Calculated properties

Task: estimate the rev-vdW-DF2//r²SCAN+rVV10 result for the removal of one surface atom as SiH4(g) on initially bare 4H-SiC(11-20) after adsorption of 29.8 H per nm² (1.07 nm^2 surface supercell) (remark: not checked against measurements; a rebuilt layer, which a real surface needn't reach; an upper bound).
Answer: removal energy (at the easiest site found, with any ligands taken from the surface) 2.24 eV